Computed values

## AuCuFe$_2$O$_4$ (P-6m2), (0001) in-plane biaxial strain of +1.2%
PET-OMat-S (machine-learned potential) results
mean atomic volume: 12.5 Å³ per atom

## Y$_3$IrCuNiAl$_3$ (P-6)
HSE06 hybrid DFT results
calculated bandgap: 0.00 eV

## Co$_4$CuAl$_5$ (R-3m), (0001) biaxial strain, ε$_∥$ = +3%, ε$_⊥$ = 0
r2SCAN meta-GGA results
nearest-neighbor distance averaged over all atoms: 2.442 Å
shortest Co–neighbor distance in the first coordination shell: 2.426 Å
longest Co–neighbour distance in the first coordination sphere: 2.928 Å

## VPd$_2$ (Immm), (010) in-plane biaxial strain of +2%
DFT-LDA results
density of states within about 0.2 eV of the Fermi energy: 0.884 states/eV per atom
average Fermi velocity: 3.645 10⁵ m/s

## N (C222$_1$), at 1.5 GPa
HSE06+D3 results
longest N–neighbour distance in the first coordination sphere: 1.101 Å
change in cell volume: -17.96 %

## Mg$_2$CdI$_6$ (C2/m)
GLLB-SC results
electron band mass: 1.04 m0

## RhSn$_4$ (P3$_1$21), (11-20) biaxial strain, ε$_∥$ = +2%, ε$_⊥$ = 0
HSE06 hybrid DFT results
density of states within about 0.4 eV of the Fermi energy: 0.256 states/eV per atom
E(ε) − E(0): 10.79 meV atom⁻¹
mean biaxial stress (tension positive): 3.573 GPa

## RhCu (I4$_1$/amd)
r2SCAN meta-GGA results
formation enthalpy: 0.06 eV atom⁻¹

## Ca$_2$Ni$_2$O$_5$ (P4/mmm), (110) in-plane biaxial strain of +3.6%
HSE06 hybrid DFT results
remark: doubtful
calculated bandgap: 0.73 eV

## COSe (R3m), fixed COS cell
DFT-LDA results
elastic stiffness coefficient c$_{13}$: 7.35 GPa
elastic stiffness coefficient c$_{33}$: 110.8 GPa
elastic stiffness coefficient c$_{44}$: 6.34 GPa
Poisson's ratio (Hill): 0.295

## NbTaCr$_2$C$_4$ (R-3m)
PET-OMat-S (machine-learned potential) results
remark: without LO-TO splitting
highest Γ-point phonon frequency: 652 cm⁻¹

## CoNi5 (P4/mmm)
PET-OMat-S (machine-learned potential) results
elastic stiffness coefficient c$_{44}$: 130.0 GPa
Poisson's ratio (Hill): 0.295
aggregate compressional wave velocity V$_P$: 6.014 km s⁻¹
polycrystalline shear wave velocity: 3.242 km s⁻¹
Debye temperature from elastic constants: 487.9 K

## Mg$_4$S$_2$SeTe (P4/mmm)
r2SCAN meta-GGA results
median ħω of optical transitions: 6.284 eV

## KSrSiO3F (P-6m2)
B3LYP results
calculated E$_g$ (direct): 4.860 eV

## Cu$_4$Al$_5$ (P-1)
GGA-PBEsol results
remark: without LO-TO splitting
highest Γ-point phonon frequency: 364 cm⁻¹

## TaCoNiAl$_5$ (Pmm2), fixed TaNbNiAl$_5$ cell
r2SCAN meta-GGA results
Debye temperature from elastic constants: 431.1 K